Simulation summary

pristine (001) facet of monoclinic-phase ZrO2, ordered monolayer of the amine C12H27N (R-NH2 → RNH2*, R = dodecyl), 3.73 molecules per nm², 1 per cell by rev-vdW-DF2 (remark: not checked against measurements; the surface may rebuild to a lower form) → average reaction energy per adsorbate (uncoated surface and gas as reference, negative = favourable) -2.36 eV, area-normalised energy of reaction between the uncoated substrate and the vapour (negative when exothermic) -8.8 eV/nm²
bare Al(111), ordered monolayer of the sulfonic acid C8H18O3S (R-SO3H → RSO3* + ½ H2, R = octyl), 4.84 molecules per nm², 1 per cell by optB88-vdW on rev-vdW-DF2 geometries (remark: not checked against measurements; a thicker slab binds a little more weakly) → average reaction energy per adsorbate (uncoated surface and gas as reference, negative = favourable) -3.04 eV
unmodified RuAl (110) surface, ordered monolayer of the carboxylic acid C5H10O2 (R-COOH → RCOO* + ½ H2, R = butyl), 3.99 molecules per nm², 1 per cell by optB88-vdW on rev-vdW-DF2 geometries (remark: not checked against measurements; r2SCAN+rVV10's magnetism here may be an artefact) → average reaction energy per adsorbate (uncoated surface and gas as reference, negative = favourable) -1.78 eV
unmodified TiN (100) surface, ordered monolayer of the sulfonic acid C6H6O3S (R-SO3H → RSO3* + ½ H2, R = phenyl), 3.2 molecules per nm², 2 per cell by r²SCAN+rVV10 on rev-vdW-DF2 geometries (remark: not checked against measurements) → average reaction energy per adsorbate (uncoated surface and gas as reference, negative = favourable) -3.34 eV, work function of the bare surface 2.79 eV
pristine (111) facet of Rh, ordered monolayer of the carboxylic acid C3H6O2 (R-COOH → RCOO* + ½ H2, R = ethyl), 5.36 molecules per nm², 1 per cell by r²SCAN+rVV10 on rev-vdW-DF2 geometries (remark: not checked against measurements) → average reaction energy per adsorbate (uncoated surface and gas as reference, negative = favourable) -1.23 eV, work function of the bare surface 5.25 eV
pristine (100) facet of Cu, ordered monolayer of the amine C6H7N (R-NH2 → RNH2*, R = phenyl), 4.51 molecules per nm², 2 per cell by BEEF-vdW on rev-vdW-DF2 geometries (remark: not checked against measurements; not every molecule is bonded to the surface) → average reaction energy per adsorbate (uncoated surface and gas as reference, negative = favourable) -0.54 eV